First-principles data

Cu3Au3Ta2Se8 in R3m was studied in strained cells' levels (r²SCAN, without spin-orbit coupling), where its holes' deformation potential equals 0.8 eV.